{"compound": "NbCu2", "space_group": "Fd-3m", "method": "HSE06", "E_form [eV atom⁻¹]": 0.1}
{"compound": "Co8Pt", "space_group": "I4/mmm", "method": "HSE12s", "remark": "doubtful: it relaxed to a cell whose proportions differ from the given one's by over 8%", "magnetic moment [μ_B/atom]": 1.9}
{"compound": "SrCdCu4O6", "space_group": "Pmm2", "method": "r²SCAN", "N(E) within ~0.4 eV of E_F [states/eV per atom]": 0.293}
{"compound": "CaSbO3", "space_group": "R-3", "method": "PBEsol", "static ε_r": 32}
{"compound": "Sc8Au6ZnIn", "space_group": "C2/m", "method": "PET-OMAD-S (machine-learned potential)", "Voigt–Reuss–Hill shear modulus [GPa]": 37.49, "polycrystalline Young's modulus (Hill) [GPa]": 100.0, "ν_VRH": 0.334, "longitudinal sound speed in the polycrystalline material [km/s]": 4.010, "polycrystalline transverse sound velocity [km/s]": 2.002, "Debye characteristic temperature from elastic data [K]": 250.2}
{"compound": "Ba2FeTaO6", "space_group": "P4/mmm", "system": "ε_biax = +1.6% in the (001) plane, all other strains zero", "method": "HSE12s", "remark": "not the ground state", "maximum local spin moment [μ_B]": 4.348}
{"compound": "Kr", "space_group": "Fm-3m", "system": "at 1.5 GPa", "expt.": "Kr (solid, Fm-3m) at ambient pressure: electron mass 0.5 m_e (from Wannier series of methyl iodide impurity, impurity absorption spectra)", "method": "rVV10", "average electron effective mass [m0]": 0.38}
{"compound": "HfRh4Ag2Si", "space_group": "P4/mmm", "method": "MACE-MPA-0 (machine-learned potential)", "remark": "without LO-TO splitting", "highest Γ-point phonon frequency [cm^-1]": 247}
{"compound": "AlIn2N2P", "space_group": "P3m1", "method": "M06-SX", "calculated energy gap [eV]": 0.0}
{"compound": "RbTaH6", "space_group": "Cmme", "system": "at p = 2.5 GPa", "method": "optB88-vdW", "N(E) within ~0.4 eV of E_F [states/eV per atom]": 0.227}
{"compound": "TiAgF6", "space_group": "Fm-3m", "method": "r²SCAN-L", "N(E) within ~0.2 eV of E_F [states/eV per atom]": 0.690}
{"compound": "PbLiSeF", "space_group": "P4/nmm", "method": "LDA", "K_0 [GPa]": 60}